Sr4MnO5 (Pmmm) was studied in DFT-r2SCAN, where its enthalpy of formation equals -2.77 eV/atom. Within DFT-r2SCAN, KPb2AcO6 (Pmn21) is found to have an enthalpy of formation of -1.81 eV/atom. CoZrBr6 (R3) was studied in r²SCAN+U, where its enthalpy of formation equals -1.27 eV/atom. Measurements on MoI3 (phase not stated) find a formation enthalpy of -0.293 eV/atom. Within r²SCAN+U+rVV10, MoI3 (P6_3/mcm) is found to have an enthalpy of formation of -0.47 eV/atom. RbNbF6 (I4_1) was studied in DFT-PBE, where its enthalpy of formation equals -3.13 eV/atom. In the lab, As2Te3 (C2/m) shows a formation enthalpy of -9 kcal/mol (298 K). Within rev-vdW-DF2, As2Te3 (Pmn21) is found to have an enthalpy of formation of 0.08 eV/atom. Within r²SCAN+D4, Hf2S (P6_3/mmc) is found to have an enthalpy of formation of -1.07 eV/atom. Within r²SCAN+U, CsFeTiO4 (F-43m) is found to have an enthalpy of formation of -2.44 eV/atom.